* monoclinic Lu3GaZr2F20 (C2): r2SCAN meta-GGA ε_inf 2.21, frequency of the lowest Γ-point optical mode 30 cm⁻¹, highest zone-centre vibrational frequency including the LO shift 668 cm⁻¹
* monoclinic Sb2SiS2F6 (C2): HSE06 hybrid DFT computed minimum vertical gap between the valence and conduction bands 3.17 eV
* cubic ZrPdSn (F-43m): r2SCAN+rVV10 formation energy from the elements -0.87 eV per atom
* Na2Ag3Sb5Te10 (C2/m): r2SCAN meta-GGA formation energy from the elements -0.26 eV per atom